1. tetragonal Sr₂PtH₄ in I4/mmm, #139, neutral Pt-site vacancy, relative to the pure elements, supercell of 35 atoms: r2SCAN+rVV10 formation energy 2.10 eV
2. Mg3Pt12Ge in P4/mmm, neutral Pt vacancy (site 3 of 5), 32-atom cell: DFT-PBEsol mean outward relaxation of the nearest neighbours around the defect -0.017 Å, largest host-atom relaxation distance 0.327 Å
3. orthorhombic Pb₇Se₄Te₃ in Immm, #71, neutral H in an interstitial position, cell size N_atoms = 28: DFT (r2SCAN) largest host-atom relaxation distance 0.424 Å
4. orthorhombic Ca₃SiO in Imma, #74, Cr-for-Ca substitution (10-fold site), 16.7% Cr doping: r2SCAN+rVV10 M_tot per cell 4.016 μ_B, largest on-site spin moment 3.798 μ_B
5. orthorhombic Ca₂Pb(100) slab in Pnma, #62, 7.4 Å thick layer: DFT (r2SCAN) ionization energy 2.92 eV
6. ZnPS3, sheet: DFT-PBEsol lattice constant a 5.916 Å, lattice parameter b 6.043 Å, thickness t measured between outermost atomic centres 4.096 Å
7. tetragonal MnPd₆In in P4/mmm, #123, neutral In-site vacancy, cell size N_atoms = 32: DFT (r2SCAN) electronic density of states near the Fermi level (within about 0.4 eV) 0.803 states/eV per atom, spin polarisation near the Fermi level -11.19 %, M_tot per cell 20.64 μ_B, largest on-site spin moment 4.278 μ_B
8. tetragonal Ba₃TaSn₂O₉ in P4/mmm, #123, neutral Ba self-interstitial, cell size N_atoms = 30: r2SCAN+D3(BJ) electronic density of states near the Fermi level (within about 0.4 eV) 0.209 states/eV per atom
9. rhombohedral Sn₂HfSiO₆ in R3, #146, neutral Hf-site vacancy, cell size N_atoms = 40: DFT (LDA) (remark: doubtful: the moment doesn't fit the electron count, so bands are partly filled on this k-mesh) M_tot per cell 1.388 μ_B, largest on-site spin moment 0.107 μ_B
10. monoclinic ScOI in C2/m, #12, 2D sheet, 1 ML: HSE06+D3 cleavage energy 0.16 J m⁻²
11. triclinic ordered Ge₀.₇₅Si₀.₂₅ in P-1, #2, neutral Ge-site vacancy (site 3 of 6), 32-site supercell, μ_Si at the Si-rich limit: DFT-PBEsol (remark: doubtful: it relaxed to a cell whose proportions differ from the given one's by over 8%) formation energy 2.26 eV
12. orthorhombic Mg₃V₂O₈ in Cmce, #64, H-for-O substitution (site 1 of 3), 1/16 substitution: PBE0 theoretical energy separation between the highest filled and lowest empty states 3.276 eV, M_tot per cell 1 μ_B, largest on-site spin moment 0.750 μ_B
13. tetragonal PtNi₅ in P4/mmm, #123: mBEEF magnetic moment per atom 0.67 μ_B/atom
14. monoclinic Mn₂Ag₂AlS₆(110) slab in C2/m, #12, 9.7 Å thick layer: hybrid DFT (HSE06) (remark: doubtful) electron affinity (EA) 5.49 eV
15. cubic CuSnSb(110) slab in F-43m, #216, 11.4 Å thick layer: DFT (r2SCAN) theoretical VBM–CBM gap 0.00 eV
16. BeSe, 2D sheet: TASK ionization energy 6.15 eV
17. monoclinic ordered Mg₀.₂Zn₀.₈Se₀.₈Te₀.₂ in Cm, #8, neutral Se-site vacancy (site 4 of 4), relative to the pure elements, supercell of 30 atoms: PET-OMAD-S (machine-learned potential) formation energy 3.45 eV
18. orthorhombic Rb₂Ni₃S₄(110) slab in Fmmm, #69, 10.0 Å thick layer: HISS (remark: doubtful: a missing or small moment may come from starting with too little spin, or none) theoretical VBM–CBM gap 0.00 eV
19. tetragonal LaRhPdSi₂ in I-4m2, #119: MS-B86bl theoretical VBM–CBM gap 0.00 eV
20. tetragonal EuFe₂Si₂ in I4/mmm, #139, La-for-Eu substitution, 1/5 substitution: DFT-PBEsol energy of substitution -0.26 eV
21. hexagonal ordered Hf₀.₂₅Zr₀.₇₅N in P-6m2, #187, neutral N-site vacancy (next to 6 Zr), cell size N_atoms = 32: DFT (r2SCAN) electronic density of states near the Fermi level (within about 0.4 eV) 0.299 states/eV per atom
22. rhombohedral Sr₂CuO₂At in R-3m, #166, Co-for-Cu substitution, 1/4 substitution: DFT (r2SCAN) M_tot per cell 2 μ_B, largest on-site spin moment 1.800 μ_B
23. InAlN2 in Pmn21, neutral In vacancy (site 1 of 2), 32-atom cell: DFT (r2SCAN) mean outward relaxation of the nearest neighbours around the defect 0.138 Å, largest host-atom relaxation distance 0.216 Å
24. orthorhombic TeO₂ in P2₁2₁2₁, #19, Ni-for-Te substitution, 12.5% Ni doping: PBEsol+U M_tot per cell 2 μ_B, largest on-site spin moment 1.801 μ_B